According to DFT-LDA, cubic rubidium calcium hydride (RbCaH<sub>3</sub>) (Pm-3m, #221) has a harmonic mean of the directional hole effective masses of 1.400 m₀. According to r²SCAN+D3(BJ), monoclinic C<sub>4</sub>H<sub>9</sub>PO<sub>4</sub>S (Pc, #7) has a shortest S nearest-neighbour distance of 1.796 Å and a longest S–neighbour distance in the first coordination sphere of 1.803 Å. According to r2SCAN meta-GGA, tetragonal silicon(IV) sulfide (I-42d, #122) has a computed band gap E<sub>g</sub> of 3.5 eV. According to HSE06 hybrid DFT, tetragonal AuCu<sub>2</sub>Hg (I-4m2, #119) (remark: without LO-TO splitting) has an ω<sub>max</sub>(Γ) of 151 cm-1. According to r2SCAN meta-GGA, ZnPbSi4N2 (P-6m2) (remark: doubtful: it includes the strain energy of another functional's geometry) has an enthalpy of formation of 0.2 eV per atom. At the r2SCAN meta-GGA level, orthorhombic HgMg<sub>2</sub>Te<sub>3</sub> (Imm2, #44) shows a bulk modulus K of 38 GPa. At the CHGNet 0.3.0 (machine-learned potential) level, GaCoF6 (R-3) (-1.5% uniaxial strain along [0001]) shows a mean atomic volume of 12 Å³/atom. According to DFT (PBEsol), tetragonal Cd<sub>2</sub>Nb<sub>5</sub> (I4/mmm, #139) has a density of electronic states g(E) within roughly 0.2 eV on either side of the Fermi level of 0.828 states/eV per atom. At the PBE0 level, orthorhombic FeLi<sub>2</sub>O<sub>4</sub> (Cmcm, #63) (remark: not the ground state) shows a highest spin magnetic moment among all atomic sites of 1.516 μ_B. According to DFT (PBEsol), tetragonal MgPd<sub>5</sub>Zn<sub>2</sub> (I4/mmm, #139) has a bulk modulus K of 157 GPa. According to MN15, trigonal LuO<sub>6</sub>TaTi (P-31c, #163) has a computed min. direct gap of 6.937 eV. At the TASK level, orthorhombic CaCd<sub>3</sub>O<sub>4</sub> (Cmmm, #65) shows a computed band gap E<sub>g</sub> of 1.5 eV.